Computed values

| Compound | Symmetry | Case | Theory | Remark | Result | measured |
|---|---|---|---|---|---|---|
| SbB5N6 | P3m1 | - | r2SCAN+D3(BJ) | - | density ρ 3.320 g/cm^3; mean nearest-neighbour distance 1.583 Å; a 2.602 Å; unit cell dimension c 22.16 Å; ⟨dNN⟩ (Sb site, 3-fold coordination) 1.985 Å | - |
| orthorhombic Ge₂NbO₆Zr | Pmm2, #25 | - | DFT (PBEsol) | - | density ρ 5.263 g/cm^3; mean nearest-neighbour distance 1.989 Å; a 3.969 Å; unit cell dimension b 7.979 Å; unit cell dimension c 4.238 Å; ⟨dNN⟩ (Nb site, 5-fold coordination) 1.980 Å | - |
| RbLaTiO4 | I4mm | - | DFT (PBEsol) | - | density ρ 4.920 g/cm^3; mean nearest-neighbour distance 2.175 Å; a 3.680 Å; unit cell dimension c 16.76 Å; ⟨dNN⟩ (Rb site, 9-fold coordination) 3.183 Å | - |
| monoclinic ordered Ta₁.₅Nb₀.₅C | Pm, #6 | - | DFT (r2SCAN) | - | density ρ 13.13 g/cm^3; mean nearest-neighbour distance 2.190 Å | - |
| tetragonal AlMn₂V | P4/mmm, #123 | - | DFT (PBE) | doubtful | density ρ 6.328 g/cm^3; mean nearest-neighbour distance 2.521 Å | - |
| hexagonal InS | P6₃/mmc, #194 | - | r2SCAN+D3(BJ) | - | density ρ 4.609 g/cm^3; mean nearest-neighbour distance 2.520 Å; a 3.870 Å; unit cell dimension c 16.32 Å; ⟨dNN⟩ (S site, 3-fold coordination) 2.520 Å | InS (Pnnm): density 5.18 g/cm³ |
| tetragonal rutile O₂Sn | - | - | DFT (LDA) | - | density ρ 7.017 g/cm^3; mean nearest-neighbour distance 2.046 Å; a 4.726 Å; unit cell dimension c 3.194 Å; ⟨dNN⟩ (Sn site, 6-fold coordination) 2.053 Å | density 7 g/cm³ (tetragonal), a = 4.72, c = 3.17 Å |
| cubic Lu | Fm-3m, #225 | - | DFT (PBEsol) | - | density ρ 10.54 g/cm^3; a 4.795 Å | Lu (α, hcp, P63/mmc): density 9.84 g/cm³ (293 K) |
| orthorhombic Al₂BiLaO₆ | Imm2, #44 | - | DFT (PBE) | - | density ρ 7.432 g/cm^3; mean nearest-neighbour distance 2.016 Å; a 5.394 Å; unit cell dimension b 7.594 Å; unit cell dimension c 5.431 Å; ⟨dNN⟩ (Bi site, 5-fold coordination) 2.449 Å | - |
| tetragonal Cu₂Li | I4/mmm, #139 | - | DFT (PBE) | - | density ρ 5.876 g/cm^3; mean nearest-neighbour distance 2.532 Å; a 3.035 Å; ⟨dNN⟩ (Li site, 14-fold coordination) 2.718 Å | - |
| cubic F₃Fe | Pm-3m, #221 | biaxially strained by +1.6% in the (001) plane | DFT (PBEsol) | - | density ρ 3.166 g/cm^3; mean nearest-neighbour distance 1.942 Å; shortest center-to-vertex distance in the Fe coordination polyhedron 1.923 Å; longest Fe–X distance (X = first-shell neighbor) 1.961 Å; (001) out-of-plane strain -0.379 % | unstrained F3Fe (R-3c): density 3.52 g/cm³ (293 K) |
| rock-salt NSc | Fm-3m, #225 | - | DFT (PBEsol) | - | density ρ 4.396 g/cm^3; mean nearest-neighbour distance 2.233 Å; a 4.466 Å; ⟨dNN⟩ (N site, 6-fold coordination) 2.233 Å | density 4.21 g/cm³ (B1), a = 4.502 Å (rocksalt) |
| rhombohedral CoF₆Li₃ | R-3, #148 | - | DFT (PBE) | - | density ρ 3.099 g/cm^3; mean nearest-neighbour distance 1.908 Å; a 8.536 Å; unit cell dimension c 9.874 Å; ⟨dNN⟩ (Co site, 6-fold coordination) 1.900 Å | - |
| cubic AlNi₄Ti | F-43m, #216 | - | DFT (r2SCAN) | - | density ρ 7.175 g/cm^3; mean nearest-neighbour distance 2.463 Å; a 6.593 Å; ⟨dNN⟩ (Ni site, 6-fold coordination) 2.331 Å | - |
| galena (PbS) | Fm-3m, #225 | - | DFT (r2SCAN) | - | density ρ 7.450 g/cm^3; mean nearest-neighbour distance 2.988 Å; a 5.975 Å; ⟨dNN⟩ (S site, 6-fold coordination) 2.988 Å | density 7500 kg/m³ (cubic, 299 K), a = 5.936 Å (cubic, 299 K) |
| hexagonal C₂GeTi | P6₃mc, #186 | - | DFT (PBEsol) | - | density ρ 4.830 g/cm^3; mean nearest-neighbour distance 1.992 Å; a 3.300 Å; unit cell dimension c 10.54 Å; ⟨dNN⟩ (Ge site, 4-fold coordination) 1.994 Å | - |
| hexagonal ordered Ta₂In₀.₅Al₀.₅C | P-6m2, #187 | - | DFT (PBE) | - | density ρ 12.22 g/cm^3; mean nearest-neighbour distance 2.377 Å; a 3.130 Å; unit cell dimension c 14.25 Å; ⟨dNN⟩ (Ta site, 3-fold coordination) 2.188 Å | - |
| trigonal ordered Mg₀.₅Zn₀.₅O | P3m1, #156 | P3m1-type order, 33% pairs of dissimilar atoms | DFT (PBEsol) | - | density ρ 4.256 g/cm^3; mean nearest-neighbour distance 1.971 Å; a 3.232 Å; unit cell dimension c 15.74 Å | - |
| tetragonal ordered Zr₀.₅Ti₀.₅Se₂ | I-4m2, #119 | - | DFT (PBEsol) | - | density ρ 5.364 g/cm^3; mean nearest-neighbour distance 2.558 Å; a 5.181 Å; unit cell dimension c 10.49 Å; ⟨dNN⟩ (Se site, 3-fold coordination) 2.589 Å | - |
| Heusler Co2MnSb | Fm-3m | - | DFT (PBE) | doubtful | density ρ 8.981 g/cm^3 | - |
| tetragonal Nb₃W | P4/mmm, #123 | - | DFT (PBEsol) | - | density ρ 11.34 g/cm^3; mean nearest-neighbour distance 2.802 Å; a 4.575 Å; unit cell dimension c 3.236 Å; ⟨dNN⟩ (Nb site, 8-fold coordination) 2.802 Å | - |
| orthorhombic AgIrMoTa | Pmm2, #25 | - | DFT (LDA) | - | density ρ 15.62 g/cm^3; mean nearest-neighbour distance 2.756 Å; a 2.782 Å; unit cell dimension b 4.482 Å; unit cell dimension c 4.918 Å; ⟨dNN⟩ (Ta site, 12-fold coordination) 2.793 Å | - |
| cubic Cu₃Ni | Pm-3m, #221 | - | DFT (PBE) | - | density ρ 8.885 g/cm^3; mean nearest-neighbour distance 2.545 Å; a 3.598 Å; ⟨dNN⟩ (Cu site, 12-fold coordination) 2.545 Å | - |
| monoclinic ordered Ge₁.₅Si₁.₅N₄ | C2, #5 | - | DFT (r2SCAN) | - | density ρ 4.727 g/cm^3; mean nearest-neighbour distance 1.760 Å; a 9.355 Å; unit cell dimension b 6.633 Å; unit cell dimension c 6.572 Å; β (conventional cell) 134.5 degrees | - |
| Mg4SeTe3 | P4mm | - | rev-vdW-DF2 | - | density ρ 4.014 g/cm^3; mean nearest-neighbour distance 2.770 Å; a 4.753 Å; unit cell dimension c 10.23 Å; ⟨dNN⟩ (Mg site, 8-fold coordination) 3.077 Å | - |
| hexagonal CoPd | P-6m2, #187 | - | DFT (PBEsol) | - | density ρ 10.74 g/cm^3; mean nearest-neighbour distance 2.598 Å; a 2.651 Å; unit cell dimension c 4.200 Å; ⟨dNN⟩ (Pd site, 12-fold coordination) 2.625 Å | - |
| orthorhombic ordered SnS₀.₂₅Se₀.₇₅ | Pmm2, #25 | - | rev-vdW-DF2 | - | density ρ 5.907 g/cm^3; mean nearest-neighbour distance 2.705 Å; a 4.226 Å; unit cell dimension b 4.235 Å; unit cell dimension c 11.69 Å; ⟨dNN⟩ (Sn site, 5-fold coordination) 2.940 Å | - |
| L11 CuNi | - | - | DFT (PBEsol) | - | density ρ 9.451 g/cm^3; mean nearest-neighbour distance 2.471 Å; a 2.471 Å; unit cell dimension c 12.19 Å; smallest separation between any nickel atom and another atom 2.471 Å | - |
| A-type La₂O₃ | - | - | DFT (PBE) | - | density ρ 6.517 g/cm^3; mean nearest-neighbour distance 2.443 Å; a 3.938 Å; unit cell dimension c 6.182 Å; ⟨dNN⟩ (La site, 7-fold coordination) 2.541 Å | density 6.48 g/cm³ (hexagonal, X-ray cell dimensions), a = 3.938, c = 6.128 Å (hexagonal A-type) |
| trigonal ordered HfSSe₀.₅Te₀.₅ | P3m1, #156 | - | r2SCAN+D3(BJ) | - | density ρ 7.005 g/cm^3; mean nearest-neighbour distance 2.629 Å; a 3.632 Å; unit cell dimension c 13.02 Å; ⟨dNN⟩ (Hf site, 6-fold coordination) 2.671 Å | - |
| monoclinic GeI₄Pb | C2/m, #12 | - | DFT (PBE) | - | density ρ 5.551 g/cm^3; mean nearest-neighbour distance 3.154 Å; a 9.286 Å; unit cell dimension b 5.979 Å; unit cell dimension c 9.314 Å; β (conventional cell) 114.4 degrees | - |
| HfTiVN3 | P3m1 | - | DFT (LDA) | - | density ρ 9.275 g/cm^3; mean nearest-neighbour distance 2.101 Å; a 3.016 Å; unit cell dimension c 7.256 Å; ⟨dNN⟩ (V site, 6-fold coordination) 2.077 Å | - |